First-principles data

HgO (space group I4/m) / HSE06 / calculated least direct gap: 2.93 eV
MoSCl (space group F-43m) / HSEsol / volume: 18.4 Å³/atom
BaRu2B2 (space group Fddd) / r2SCAN / formation energy: -0.25 eV/atom
Ag2VO2(AsO4) (space group P-1) / r2SCAN / formation energy: -1.42 eV/atom